Simulation summary

Within HSE06, ε-Ti2N (P42/mnm, tetragonal) (under uniaxial strain of -1.5% in the [110] direction) is found to have a calculated band-gap energy of 0.00 eV.